| crystal | space group | system | functional | remark | result |
|---|---|---|---|---|---|
| wurtzite ZnO with Se on 4.17% of the anion sites | - | stress-free, Zn48O46Se2 cell, uniform polarization reversal through the layered hexagonal structure | DFT (LDA) | not checked against measurements | polarisation switching barrier 158.6 meV per formula unit; energy of the polarization-reversed state with respect to the starting state, for a fixed dopant arrangement 0.0 meV per formula unit; half the switched polarization along c 86.1 μC cm⁻² |
| bare (100) face of W | - | one impact of a neutral 25 eV He atom, incidence ⊥ surface, top-layer W 0.93 Å off the incident axis, another W 1.44 Å off it at depth 1.5 Å, slab T = 0 K, depth from the top host atom (+ below, − above) | r2SCAN molecular dynamics | one trajectory, not a mean | slab KE at t = 12.5 fs 0.43 eV; slab KE at t = 14.6 fs 0.48 eV; slab KE at t = 22 fs 1.02 eV; slab KE at t = 55.8 fs 3.46 eV; slab KE at t = 112.9 fs 5.56 eV; slab KE at t = 186.1 fs 6.31 eV |
| Ge (germanium) | Fd-3m, No. 227 | ordered alloy formed by replacing 1 out of every 16 Ge atoms with P, F-43m Ge15P cell, zero net charge, (111)[11-2] shear deformation with all other strains free to relax | HSE06 on r2SCAN geometries | not checked against measurements; earlier instabilities weren't tested | estimated ideal shear strength (ISS) at the peak strain from r2SCAN 6.20 GPa |
| SiH4 on CoSi2(111), Si termination, precovered with 3.4 (EtCp) per nm² | - | A = 1.49 nm² | r2SCAN+rVV10//rev-vdW-DF2 | the same calculation in rev-vdW-DF2 missed its lab check on clean surfaces; the layer has a lower arrangement that the search missed; the clean surface's cell may differ in width | shift in adsorption energy vs. the clean surface (positive if weaker) -0.04 eV |
| anatase titanium dioxide | - | Mn-on-Ti substitution (MnTi), charge -1, spin 2, about D2d symmetry, nucleus: O with 1 Mn at 1.90 Å and 2 Ti at 1.95 Å, 1.9 Å from the atom with the most spin, mean of 2 alike | r2SCAN on HSE06 geometries | - | ¹⁷O quadrupole coupling constant 2.47 MHz; net unpaired spin inside the atomic Voronoi polyhedron 0.000 electrons |
| amorphous phase of In-Ga-Zn-O with 1:3:2 cation stoichiometry | - | Ga atom (bonded to 4 O; to 5 O without the defect; 2.30 Å from the defect) at an O vacancy (charge 0; the missing O was bonded to 2 Ga and 2 Zn; nearest metals Zn at 1.5 Å, Ga at 1.5 Å, Zn at 2.3 Å, Ga at 2.3 Å and Ga at 3.5 Å) | HSE06 on r2SCAN geometries | such values missed their lab check; a learned potential made the glass | C_Q(⁷¹Ga) 21.9 MHz |
| a-InZnO (In:Zn = 1:3) | - | O atom (neighbours Zn at 2.01 Å (which has 4 O), Zn at 2.02 Å (4 O), In at 2.17 Å (5 O), In at 2.36 Å (5 O); 2.58 Å from the defect) at an O vacancy (charge +2; the missing O was bonded to 2 In and 2 Zn; nearest metals In at 2.4 Å, In at 2.5 Å, Zn at 2.5 Å, Zn at 2.9 Å and Zn at 2.9 Å), smeared by 1 eV, energy axis anchored to the peak position measured for ZnO | r2SCAN with a full core hole | not checked against measurements; a learned potential made the glass | absolute height of the 1st of 3 peaks in the oxygen K-edge absorption spectrum 1.12 Mb; cross section at the 2nd of 3 maxima in the O K-edge NEXAFS 0.86 Mb; maximum cross-section of the 3rd of 3 peaks in the O K-edge absorption spectrum 0.40 Mb |
| reaction Si(OH)3-OH + H2O (Si–O cleavage, aq) | - | extra explicit H2O: 6, medium: pure water, mechanism: associative | ωB97M-V/SMD//B3LYP-D4 | this method missed its lab check | E_elec(PC) rel. to isolated reactants -52.8 kJ mol⁻¹ |